- ZnInGaO4 (space group R3m, No. 160), Be_In, ordered cell, defect charge -1, Be in a relaxed off-center position, no phonon scattering by free carriers, direction-averaged: r2SCAN + T-matrix and Boltzmann transport (remark: this method missed its lab check on dopants that give free carriers; the defect's scattering is probably a little low; the real, disordered material conducts heat much less well) threshold defect concentration (lowering the lattice thermal conductivity at 300 K by 10%) 4.8e+19 cm⁻³, threshold defect concentration (lowering the lattice thermal conductivity at 300 K by 50%) 8.8e+20 cm⁻³
- SiF2N(CH3)2(a) → SiFN(CH3)2(a) + F(a) on NiSi(111)-Ni/Si: rev-vdW-DF2 (remark: not checked against measurements; the surface itself rearranges) reaction energy (each species adsorbed separately) -0.20 eV